Calculated properties

According to rev-vdW-DF2, CCHCCHCHCC adsorbed on Ru(10-11) has a d(C_ads–Ru_surf), shortest of 1.99 angstrom and a r_max(C–C), adsorbate-internal bonds of 1.49 angstrom.
According to r²SCAN, Se incorporated on the O sublattice (SeO) in hexagonal La2O3 (on the 1a site with 6 La + 6 O neighbours at a mean 2.94 Å) (remark: this charge state isn't settled) has a closest selenium–oxygen distance, charge state +6 of 1.72 angstrom, an off-center displacement of Se (charge state +6) of 0.15 angstrom, a closest selenium–oxygen distance, charge state +2 of 1.87 angstrom and an off-center displacement of Se (charge state +2) of 0.03 angstrom.
According to CCSD(T)//ωB97X-D3(BJ), the gas-phase dissociative ionization e⁻ + ScCl2(NCO) → ScCl(NCO) + Cl⁺ + 2 e⁻ (remark: not checked against measurements) has a thermochemical threshold Eth(0 K) of 18.43 eV.
At the LC-ωPBE-D3(BJ)/SMD//B3LYP-D4 level, the aqueous cleavage of the Si-C bond of Si(OH)2F-CH3 (a cluster model of a low-k organosilicate) by HF (3 further explicit waters, etchant at 1 mol/L, associative path) (remark: this method missed its lab check; the change with temperature is unreliable) shows a log10 of the Eyring rate constant per bond (s⁻¹) at 80 °C and 1 M etchant of -11.1.
According to rev-vdW-DF2, the reaction CH2CHCH2* → CH2CH* + CH2* on Ni-terminated δ-Ni2Si(100) (axes b < a < c) has a stretched C–C distance of the dissociating bond in the transition state of 2.10 angstrom, a modulus of the imaginary harmonic frequency of the transition structure on a rigid slab of 238 cm^-1, a net adsorbate charge at the transition state from Bader analysis of -0.90 e and a ZPE correction to the forward barrier of -0.07 eV.
At the harmonic transition-state theory on rev-vdW-DF2 level, the reaction Ir(acac)(CO)* → Ir(acac)* + CO* on Ir(111) (acac: acetylacetonate) (remark: this method missed its lab check on barriers) shows a log10 of the forward rate constant in s⁻¹ at 200 °C of 8.6, a log10 of the forward rate constant in s⁻¹ at 300 °C of 9.2, a log10 of the forward rate constant in s⁻¹ at 400 °C of 9.6 and a base-10 logarithm of the per-site reverse rate constant in s⁻¹ at 300 °C and unit coverages of 9.5.
At the transition-state theory on rev-vdW-DF2//r2SCAN+rVV10 level, the etch step (*Ge)3GeCl + HCl(g) → (*Ge)2GeCl2 + *GeH (HCl breaking the Ge-Ge back bond) on Cl-terminated Ge(111) with one Cl per top-layer Ge atom (1.25 nm² cell) (remark: r2SCAN+rVV10 missed its lab check on barriers) shows a log10 of the rate per empty site in s⁻¹ for gas-phase reactant at 1 Torr crossing the barrier at 25 °C of -35.3, a log10 of the rate per empty site in s⁻¹ for gas-phase reactant at 1 Torr crossing the barrier at 250 °C of -19.1, a log10 of the rate per empty site in s⁻¹ for gas-phase reactant at 1 Torr crossing the barrier at 600 °C of -10.3 and a log10 k_ads→TS (s⁻¹) at 25 °C, adsorbed state as reactant of -28.7.
At the DFT-LDA level, wurtzite GaN with Sr on 4.17% of the cation sites and Sn on 4.17% of the cation sites (stress-free, one quasi-random Ga44Sr2Sn2N48 cell) (remark: not checked against measurements) shows a lattice constant a of 3.197 angstrom and a c-axis lattice parameter of 5.196 angstrom.
At the ωB97M-V/SMD//B3LYP-D4 with 12 explicit outer waters level, the aqueous equilibrium [Fe(CN)2(H2O)4]⁺ + CN⁻ ⇌ [Fe(CN)3(H2O)3] + H2O (ligand, in any protonation state: cyanide) (remark: this method missed its lab check; the method's mean absolute error on like measurements is 1.8 log units) shows a log₁₀ K_bind (25 °C) of 11.0 and a standard Gibbs free energy of reaction at 25 °C of -63.0 kJ/mol.
At the HSE06 on r2SCAN+rVV10 geometries level, a freestanding (100)-oriented brookite (Pbca) TiO2 film 3 cation layers thick (indexed on a 9.2 × 5.4 × 5.1 Å cell, bare) (remark: not checked against measurements; the k-mesh can miss a band edge) shows an IP (surface with the higher vacuum level) of 9.13 eV, an IP (surface with the lower vacuum level) of 8.95 eV, a higher-vacuum-level-side electron affinity of 4.78 eV, an EEA on the low-vacuum-level side of the slab of 4.59 eV and a calculated electronic band gap (counting any surface states) of 4.36 eV.
According to HISS, a Ge dangling bond (backed by two Si and one Ge) near the interface of SiO2 on relaxed Si0.5Ge0.5(001) (0.9 Å into the Si0.5Ge0.5 from interface 1, total charge +1, reaction: Ge-H + H in a bond of the channel → bare Ge + H2) (remark: one path at one site in one model; the same calculation in HSE06 missed its lab check) has a forward activation energy of 1.34 eV, a reverse reaction barrier of 0.57 eV and an energy of reaction (final minus initial state) of 0.78 eV.
According to PBEsol ΔSCF on r2SCAN+rVV10 geometries, a surface N atom (bonded to 3 Si, and to W of the adsorbate; 1.5 Å below the adsorbate-free surface's top heavy atom) beside intact adsorbed WF6 on amorphous Si3N4 with 4.3 NH2 and 4.3 NH per nm² (coverage 0.86 per nm²) (remark: its lab check passed, but had no case like this; one small patch, and a learned potential made the glass; the surface is metastable, as it has a lower form; partly dissociated, with a bond stretched by over 18%) has a N 1s core-level binding energy (CLBE, from the surface's pre-adsorption vacuum level, aligned to one measured peak) of 402.32 eV and a N 1s chemical shift referenced to the substrate's own N 1s line of 1.15 eV.
According to r2SCAN+rVV10, (101)-oriented α-cristobalite SiO2 with a starting surface fluorine density of 4.9 atoms/nm² and HF then adsorbed to 0.6 molecules/nm² (1.63 nm² cell) (remark: a rebuilt layer, which a real surface needn't reach) has a mean Bader charge of added F bonded to 1 Si of -0.87 e and a mean length of the F-Si bonds formed by added F with Si coordination number 1 of 1.575 angstrom.
According to r2SCAN+rVV10, a short-circuited W(110)/Hf0.5Zr0.5O2(001)/W(110) capacitor with a polar Pca2_1 film (8 cation planes thick, ordered alloy, bcc W strained to fit the film, abrupt single-domain model, polarization counted from cubic fluorite, with 1 O removed for each outermost cation at its top interface, polarized away from the top interface, planes counted from the interface that the polarization points away from) (remark: not checked against measurements) has a mean cation Bader charge q_Bader in cation plane 1 of 2.16 e, a mean cation Bader charge q_Bader in cation plane 2 of 2.66 e, a mean cation Bader charge q_Bader in cation plane 3 of 2.67 e, a mean cation Bader charge q_Bader in cation plane 4 of 2.67 e, a mean cation Bader charge q_Bader in cation plane 5 of 2.67 e and a mean cation Bader charge q_Bader in cation plane 6 of 2.67 e.
At the harmonic transition-state theory on r2SCAN+rVV10//rev-vdW-DF2 level, the reaction (EtCp)* → cyclo[C(CHCH3)CHCHCHCH]* + H* on Ni/Si-terminated NiSi(111) (remark: the same calculation in rev-vdW-DF2 missed its lab check on barriers; the barrier may be too low, as DFT didn't follow the whole path) shows a log10 of the forward rate constant in s⁻¹ at 200 °C of -0.4, a log10 of the forward rate constant in s⁻¹ at 300 °C of 1.9, a log10 of the forward rate constant in s⁻¹ at 400 °C of 3.6 and a base-10 logarithm of the per-site reverse rate constant in s⁻¹ at 300 °C and unit coverages of 1.5.
At the ωB97M-V//ωB97X-D3(BJ) level, the gas-phase dissociation Sc(NH2)⁺ → Sc⁺ + NH2 (remark: not checked against measurements; unsure, as CCSD(T) disagrees) shows a D(0 K) of 3.99 eV.
According to r2SCAN with HSE06 band edges, interstitial Au in Si2ON2 (Cmc21) (remark: a lower state may be missing; spin-orbit coupling matters here, and is left out; less sure for a partly filled d or f shell; a charge may not be stable; the carriers may be the host's own; an unsure finite-size correction; the host's gap may be too narrow) has a (2+/+) CTL above the VBM of 0.09 eV and a (2+/+) CTL below the CBM of 6.52 eV.
According to r2SCAN-D4//ωB97X-D3(BJ), the gas-phase ion-pair formation e⁻ + Nb(NtBu)F3 → Nb(NtBu)F2⁺ + F⁻ + e⁻ (remark: not checked against measurements) has a thermochemical threshold Eth(0 K) of 10.49 eV.
At the B2GP-PLYP-D3(BJ)//ωB97X-D3(BJ) level, the gas-phase dissociative ionization e⁻ + ZnMe(vinyl) → Zn(vinyl) + CH3⁺ + 2 e⁻ (remark: not checked against measurements) shows a thermochemical threshold Eth(0 K) of 12.90 eV.
At the r2SCAN+rVV10 level, the etch step (*Ge)(*Si)SiCl2 + HCl(g) → (*Si)SiCl3 + *GeH (HCl breaking the Si-Ge back bond; once the site has reacted with 1 Cl2; Ge in place of one of the site's Si neighbours) on Si(100)-(2×1) slab fully Cl-capped at the dimers, one Cl per dimer atom (1.18 nm² cell) (remark: this method missed its lab check on barriers; includes the strain of a crowded layer) shows a reaction barrier with respect to the adsorbed reactant of 1.39 eV, an energy of the transition state relative to the isolated reactants of 1.28 eV, an activation energy of the reverse reaction of 2.22 eV and an overall activation barrier (maximum energy increase from any state to a subsequent one) of 1.39 eV.
At the DD-RSH-CAM level, interstitial Ta in 2H-WSe2 (P63/mmc) (remark: a lower state may be missing; spin-orbit coupling matters here, and is left out; a less sure level; less sure for a partly filled d or f shell; a charge may not be stable; this method missed its lab check) shows a (0/2-) CTL above the VBM of 1.35 eV and a (0/2-) CTL below the CBM of 0.16 eV.
At the r2SCAN+rVV10//rev-vdW-DF2 level, NH3(ads) → NH2(ads) + H(ads) on Rh(111) at a Cl precoverage of 7.0 nm⁻² (1.01 nm² cell) (remark: not checked against measurements; the slab's lower magnetic state isn't used) shows a ΔE of reaction with adsorbates at infinite separation of 0.99 eV.
According to RPBE on rescaled r2SCAN geometries, a freestanding (110) thin film (t = 2.95 nm) of RuAl (Pm-3m) (14 atomic layers, with 7.9 F atoms/nm² adsorbed in an ordered layer on the top face) (remark: this method missed its lab check on elements' work functions) has a WF (avg. of top and bottom faces) of 4.79 eV.
At the RPBE//r2SCAN+rVV10 level, the reaction SiH4(g) → SiH3* + H* (dissociative adsorption; SiH3 goes to the P atom and H to the In atom) at two top atoms that surface each other across a trough (bare In and bare P) on adsorbate-free InP(110) (1.47 nm² cell) (remark: not checked against measurements) shows an energy of adsorption of the unreacted species (exothermic taken as negative) of 0.10 eV and a reaction energy ΔEr with respect to the isolated reactants of 0.25 eV.